Calculated properties

The (010) surface of Ca2VO4 (Pbam) (d_slab = 4.6 Å) was studied in r2SCAN, where its surface energy equals 1.55 J/m².
The (001) surface of FeAlGe (P4/nmm) (d_slab = 21.9 Å) was studied in rev-vdW-DF2 (remark: doubtful: it includes the strain energy of another functional's geometry), where its surface energy equals 1.59 J/m².
The (100) surface of Sr2NiH5 (I4mm) (10.3 Å film) was studied in HSE06 (remark: doubtful: it includes the strain energy of another functional's geometry), where its surface energy equals 0.70 J/m².
The (101) surface of AuAgIn4 (P4/mmm) (d_slab = 11.3 Å) was studied in r2SCAN, where its surface energy equals 0.65 J/m².
Within r2SCAN, the (110) surface of YLuS3 (Cmcm) (d_slab = 7.1 Å) is found to have a surface energy of 1.03 J/m².
Within PBEsol, the (100) surface of MgPb4Se5 (C2/m) (12.2 Å film) is found to have a surface energy of 0.44 J/m².
Within r2SCAN, the (110) surface of Ca2Ta2O7 (C2/m) (d_slab = 5.4 Å) is found to have a surface energy of 0.89 J/m².
Within r²SCAN+SOC, the (001) surface of Ru5Pt4 (I4/mmm) (d_slab = 7.6 Å) (remark: doubtful: it includes the strain energy of another functional's geometry) is found to have a surface energy of 2.75 J/m².